| Crystal | Symmetry | Case | Functional | Defect formation energy [eV] |
|---|---|---|---|---|
| O3-NaScO2 | R-3m | neutral O vacancy, 28-atom cell, from the pure elements | PBEsol | 6.76 |